Calculated properties

At the transition-state theory on r2SCAN+rVV10 level, MoCl5 adsorbed on a full inhibitor layer of pinacolborane (bound by HBpin + H* → BC6H12O2* + H2; 1.7 per nm²), less one molecule per cell, on amorphous Si₃N₄ with 4.3 NH₂ and 4.3 NH per 100 Å² of surface (1.16 nm² cell) (remark: not checked against measurements; one patch of a glass that a learned potential made; the slab has a lower form; with estimated vibrations) shows a molecular desorption activation energy from the local Arrhenius slope at 400 °C of 1.56 eV, a log10(A_des / s⁻¹) for molecular desorption at 400 °C of 19.7, a log10 of the first-order rate constant for molecular desorption in s⁻¹ at 250 °C of 4.6, a log10 of the first-order rate constant for molecular desorption in s⁻¹ at 400 °C of 8.0 and a log10 of the first-order rate constant for molecular desorption in s⁻¹ at 550 °C of 10.1.
According to transition-state theory on optB88-vdW//r2SCAN+rVV10, tetrakis(dimethylamido)hafnium adsorbed on a full inhibitor layer of 1,2-ethanedithiol (bound by ethanedithiol → C2H4* + 2 S* + H2; 2.0 per nm²) on clean W(110) surface (1.48 nm² cell) (remark: not checked against measurements; the inhibitors move aside, over an unknown barrier; with estimated vibrations) has a molecular desorption activation energy from the local Arrhenius slope at 250 °C of 1.19 eV, a log10 of the first-order rate constant for molecular desorption in s⁻¹ at 150 °C of 9.5 and a log10 of the first-order rate constant for molecular desorption in s⁻¹ at 250 °C of 12.2.
At the transition-state theory on r2SCAN+rVV10 level, Mo(CO)6 adsorbed on a full inhibitor layer of bis(dimethylamino)dimethylsilane (bound by SiMe2(NMe2)2 + H* → SiC4H12N* + C2H7N; 2.1 per nm²), less one molecule per cell, on non-crystalline SiO₂ with 4.1 surface OH groups per square nanometer (1.45 nm² cell) (remark: not checked against measurements; one patch of a glass that a learned potential made; the reference layer relaxed to a lower form; the slab has a lower form; with estimated vibrations) shows a molecular desorption activation energy from the local Arrhenius slope at 250 °C of 0.48 eV, a log10(A_des / s⁻¹) for molecular desorption at 250 °C of 16.4, a log10 of the first-order rate constant for molecular desorption in s⁻¹ at 150 °C of 10.7, a log10 of the first-order rate constant for molecular desorption in s⁻¹ at 250 °C of 11.8 and a log10 of the first-order rate constant for molecular desorption in s⁻¹ at 350 °C of 12.5.
At the transition-state theory on ωB97M-V//r2SCAN+rVV10 level, (1,3-cyclohexadiene)(p-cymene)ruthenium adsorbed on non-crystalline Al₂O₃ with 7.2 surface OH groups per square nanometer (1.11 nm² cell) (remark: not checked against measurements; includes a surface proton's move; one patch of a glass that a learned potential made; the slab has a lower form) shows a molecular desorption activation energy from the local Arrhenius slope at 250 °C of 1.29 eV, a log10 of the first-order rate constant for molecular desorption in s⁻¹ at 150 °C of 3.1, a log10 of the first-order rate constant for molecular desorption in s⁻¹ at 250 °C of 6.1, a log10 of the first-order rate constant for molecular desorption in s⁻¹ at 350 °C of 8.1 and a log10 of the first-order rate constant for molecular desorption in s⁻¹ at 450 °C of 9.5.
According to transition-state theory on rev-vdW-DF2//r2SCAN+rVV10, tricarbonyl(trimethylenemethane)ruthenium adsorbed on a full inhibitor layer of (dimethylamino)trimethylsilane (bound by SiMe3(NMe2) → SiC5H14N* + ½ H2; 1.9 per nm²), less one molecule per cell, on clean Ru(0001) surface (1.57 nm² cell) (remark: not checked against measurements; with estimated vibrations) has a molecular desorption activation energy from the local Arrhenius slope at 250 °C of 3.35 eV, a log10 of the first-order rate constant for molecular desorption in s⁻¹ at 150 °C of -21.8, a log10 of the first-order rate constant for molecular desorption in s⁻¹ at 250 °C of -14.1 and a log10 of the first-order rate constant for molecular desorption in s⁻¹ at 350 °C of -8.9.